## trigonal BaO₂Zn [P3₁21]
an optimally tuned hybrid (PBE-based, with a spin-orbit correction) results
computed excess of the least direct gap over the band gap, by the optimally tuned hybrid: 0.01 eV

## orthorhombic As₄Rb₂Zn₅ [Cmcm]
r²SCAN+rVV10 results
net moment: 0.00 μB/atom

## ZrNiAl-type AlGdPd
DFT (r2SCAN) results
density: 7.97 g/cm³
energy above competing phases: 11 meV/atom
cohesive energy: 4.76 eV/atom
states at Fermi level: 0.55 per eV per atom

## monoclinic Gd₄N₂S₃ [C2/m]
DFT (r2SCAN) results
bulk modulus: 79 GPa